Computed values

Formula, Symmetry, System, Functional, Remark, Result
AlIn4P5, I-4, -, PBE, -, V/N 25.2 Å³/atom
Hf3SSe5, P3m1, pressure: 2 GPa, PET-OMAD-S+D3(BJ) (machine-learned potential), -, V/N 21.2 Å³/atom
Mo2NbTa, C2/m, -, revTPSS, -, average DOS within approximately ±0.2 eV of the Fermi level 0.652 states/eV per atom; Fermi velocity averaged over the Fermi surface 6.646 10⁵ m/s
NbW2Mo, C2/m, C2/m order with 44% unlike pairs, PBEsol, -, density 14.45 g/cc; average nearest-neighbor distance ⟨d_NN⟩ 2.740 angstrom; cell length a 5.492 angstrom; unit-cell edge length b 8.967 angstrom; c lattice constant 5.510 angstrom; lattice parameter β (conventional cell) 109.5 degrees
CsZn2Al2, I4/mmm, -, r2SCAN+D3(BJ), doubtful: it includes the strain energy of another functional's geometry, enthalpy of formation 0.28 eV/atom
PbTi2SnS6, P4/mmm, -, SevenNet-l3i5 (machine-learned potential), -, V/N 21.7 Å³/atom
Al2CuTi, P4/mmm, -, PBEsol, -, enthalpy of formation -0.40 eV/atom
ZnSnO2, P4mm, pressure: 6 GPa, SevenNet-0+D3(BJ) (machine-learned potential), -, V/N 13.2 Å³/atom